Calculated properties

At the r²SCAN+rVV10//rev-vdW-DF2 level, the reaction 1/2 [RhCl(CO)2]2(g) + 1/4 Si2H6(g) → Rh(s) + 1/2 SiCl2(g) + 2 CO(g) + 3/4 H2(g) (remark: this method missed its lab check, putting depositions too far uphill) shows a reaction free energy at 200 °C with each gas at 1 bar of 0.03 eV, a reaction free energy at 300 °C with each gas at 1 bar of -0.31 eV and a reaction free energy at 400 °C with each gas at 1 bar of -0.64 eV.